Calculated properties

crystal & symmetry & theory & remark & energy of mixing ΔE$_{mix}$ (reference states: Sr$_{2}$MoO$_{4}$ and Sr$_{2}$CrO$_{4}$, both in space group I4/mmm) [meV per atom] \\
\hline
Sr$_{4}$CrMoO$_{8}$ & No. 65 & DFT-LDA & doubtful: it includes the strain energy of another functional's geometry & -25.97 \\